First-principles data

Crystal & Case & Functional & Remark & Result \\
\hline
H-covered Si(100)-p(2×1) with all dimers doubly occupied (one H per dimer Si) & O atom (in C5H7CuO2; bonded to C and Cu; one of 2 alike) of the adsorbed product of the step Si-H* + Cu(acac)2 → Si-Cu(acac)* + Hacac, at a coverage of 0.85/nm² & r2SCAN ΔSCF on r2SCAN+rVV10 geometries & its lab check passed, but had no case like this; the product may have lower forms & core-level O 1s binding energy (from the vacuum level of the adsorbate-free surface, calibrated to one measured line) 535.77 eV \\
SiClF₃* → SiF₃* + Cl* on Si/Ti-terminated Ti₅Si₃(0001) & - & RPBE//rev-vdW-DF2 & the program warned about an electronic state & activation barrier from the adsorbed reactant 0.32 eV; energy of the transition state relative to the gas-phase reactant -0.48 eV \\
amorphous In-Ga-O with In:Ga = 1:5 & Ga atom (bonded to 5 O; 3.06 Å from the defect) at interstitial H (charge -1; as a hydroxyl; nearest metals Ga at 2.2 Å, In at 2.6 Å, Ga at 2.8 Å, Ga at 2.8 Å and Ga at 3.1 Å) & HSE06 on r2SCAN geometries & such values missed their lab check; a learned potential made the glass; metals trap two of the electrons, and in HSE06 such forms are almost never as stable as charge +1; includes a lasting rearrangement of the glass & quadrupole coupling C_Q of ⁷¹Ga -14.5 MHz \\
HfO₂:Lu (Pca2₁, 6.25% cation-site substitution, 1.56% of O sites vacant for charge balance) & (001) epitaxial film, biaxial strain of 0%, alloy modelled by one Hf₃₀Lu₂O₆₃ SQS, spatially uniform switching via a tetragonal structure & GGA-PBEsol & the same calculation in r2SCAN+rVV10 missed its lab check; real films switch at far lower fields & intrinsic coercive field from the path's steepest slope (forward) 14.2 MV/cm; intrinsic coercive field from the path's steepest slope (backward) 13.6 MV/cm \\
a-InGaZnO (In:Ga:Zn = 2:3:1) & O atom (bonded to 1 In, 2 Ga and 1 Zn; to 1 In, 1 Ga and 1 Zn without the defect; 3.16 Å from the defect) at interstitial H (charge -1; as a hydroxyl; nearest metals Ga at 2.4 Å, Zn at 2.6 Å, In at 2.8 Å, Ga at 3.0 Å and Ga at 3.1 Å) & HSE06 on r2SCAN geometries & such values missed their lab check; a learned potential made the glass; metals trap two of the electrons, and in HSE06 such forms are almost never as stable as charge +1; includes a lasting rearrangement of the glass & quadrupole coupling C_Q of ¹⁷O 3.43 MHz \\
monoclinic ZrO₂ & Cl–Nb complex (Cl_O–Nb_Zr), charge 0, spin 1, on the O site with 3 Zr at a mean 2.09 Å, about C1 symmetry, nucleus: Zr with 6 O at 2.04 to 2.26 Å and 1 Cl at 2.62 Å, 3.6 Å from the atom with the most spin & HSE & hardly checked against measurements for such a metal; the isotropic part is numerically unsure by about 3 MHz; the isotropic part lacks core polarization & principal ⁹¹Zr hyperfine value (smallest in size) -3.49 MHz; principal ⁹¹Zr hyperfine value (middle in size) -3.81 MHz; principal ⁹¹Zr hyperfine value (largest in size) -4.99 MHz \\
(001) facet of monoclinic HfO₂ hydroxylated to 7.6 bridging OH sites per nm² & band of the bend of OH bonded to two Hf (mixed with the Hf-O stretch of OH bonded to two Hf; the 3rd highest in wavenumber of 3 such; one mode per cell) at the reacting site after the step O-H* + O-MoO2Cl* → (O)2MoO2* + HCl (earlier: MoO2Cl2 binds at O-H and loses Cl as HCl), cell area 1.1 nm² & r2SCAN+rVV10 & not checked against measurements; the product may have lower forms; less sure, as it couples to atoms that were held & infrared intensity (per cell, field normal to the surface) 30 km/mol \\
alpha-GaN & P–vacancy complex (P_N–V_Ga), charge -3, Cs symmetry, local vibrational mode: the 2nd highest of 3, in a phonon gap & RPBE at r2SCAN's lattice & its lab check passed, but had no case like this & harmonic wavenumber 407 cm-1 \\
adsorbed CF₂ on Ge(110):H with every surface Ge site bearing one H & coverage 0.74 per nm², reacted: CHF2 (with H from the surface, on Ge) & HSE06-D3//r2SCAN+rVV10 & not checked against measurements; other products may be lower & reactive adsorption energy from the gas (negative if exothermic) -2.66 eV \\
an adlayer of acac on Al/Cu-terminated θ-CuAl2(101) & 1.88 nm² cell, acac: acetylacetonate & RPBE//rev-vdW-DF2 & not checked against measurements & mean formation energy per adsorbate (0.5 per nm², against CH4(g), H2O(g) and H2(g)) 5.13 eV; mean formation energy per adsorbate (1.1 per nm², against CH4(g), H2O(g) and H2(g)) 5.22 eV; mean formation energy per adsorbate (1.6 per nm², against CH4(g), H2O(g) and H2(g)) 5.27 eV; mean formation energy per adsorbate (2.1 per nm², against CH4(g), H2O(g) and H2(g)) 5.32 eV; mean formation energy per adsorbate (3.2 per nm², against CH4(g), H2O(g) and H2(g)) 5.91 eV \\
amorphous In-Ga-O with In:Ga = 1:1 & In atom (bonded to 5 O; 3.36 Å from the defect) at an O vacancy (charge 0; the missing O was bonded to 3 Ga; nearest metals Ga at 1.5 Å, Ga at 1.6 Å, Ga at 2.4 Å, In at 3.4 Å and Ga at 3.4 Å) & r²SCAN & such values missed their lab check, which had only other elements; a learned potential made the glass & quadrupole coupling C_Q of ¹¹⁵In 267 MHz; field-gradient asymmetry η 0.50 \\
N₂O* → NO* + N* on EtCp-precovered Ir(111) (1.9 EtCp/nm²) & surface cell area 1.61 nm² & harmonic transition-state theory on optB88-vdW//rev-vdW-DF2 & the same calculation in rev-vdW-DF2 missed its lab check on clean surfaces' barriers & log10 of the forward rate constant in s⁻¹ (200 °C) 6.6; log10 of the forward rate constant in s⁻¹ (300 °C) 7.8; log10 of the forward rate constant in s⁻¹ (400 °C) 8.7; log10 of the reaction probability per collision from the gas (300 °C, if the layer doesn't block it) -0.9 \\
aqueous cleavage of the Si-N bond of Si(OSiH3)2(NH2)-NHSiH3 (a cluster model of silicon oxynitride) by HO2⁻ (keeping its O-O bond) & extra explicit waters: 3, etchant: 1 M, mechanism: associative & ωB97M-V/SMD//B3LYP-D4 & this method missed its lab check; the vibrations don't confirm a saddle & Gibbs energy of the first transition state relative to the separated reactants (Si-O forms, 25 °C) 33.9 kJ/mol \\
(111) surface of aluminum, initially bare, with 10.9 fluorine atoms added per square nanometer & recoil ejection of AlF from the surface, 4.375 eV outward recoil normal to the surface applied to all of AlF including shared ligands, one trajectory, 6 Al-Al and 1 F-Al bonds to the surface, Al 4.28 Å below the highest atom, A = 0.83 nm², T = 0 K & r2SCAN molecular dynamics & - & rise of the AlF (at 13.76 fs) 0.57 Å; rise of the AlF (at 28.19 fs) 1.07 Å; rise of the AlF (at 44.61 fs) 1.53 Å; rise of the AlF (at 70.34 fs) 2.02 Å; rise of the AlF (at 119.37 fs) 2.51 Å; rise of the AlF (at 168.41 fs) 3.01 Å \\
bare cubic TaN(100), distorted & surface Ta atom (bonded to 5 N, and to Cl of the adsorbate; 0.6 Å below the adsorbate-free surface's top heavy atom; one of 2 alike) beside intact adsorbed BCl3, coverage 0.65 per nm² & PBEsol ΔSCF on r2SCAN+rVV10 geometries & its lab check passed, but had no case like this; the thin slab distorts; the surface is metastable, as it has a lower form; the slab is probably too thin, so it may be 0.4 eV off; its calibration, in a metal, may not carry over; a bond of the surface opens & core-level Ta 4f7/2 binding energy (from the Fermi level, calibrated to one measured line) 23.71 eV \\
bond-breaking step CH₃CH₂OH* → CH₃CH₂O* + H* on iodine-precovered molybdenum (110), 5.3 I nm⁻² & surface cell area 1.12 nm² & harmonic transition-state theory on r2SCAN+rVV10//rev-vdW-DF2 & the same calculation in rev-vdW-DF2 missed its lab check on clean surfaces' barriers; the layer rearranges into a higher form than its reference, and a lower one may exist & log10 of the forward rate constant in s⁻¹ (200 °C) 8.8; log10 of the forward rate constant in s⁻¹ (300 °C) 9.5; log10 of the forward rate constant in s⁻¹ (400 °C) 10.0; log10 of the backward rate constant in s⁻¹ (300 °C, per site at unit coverages) 0.6 \\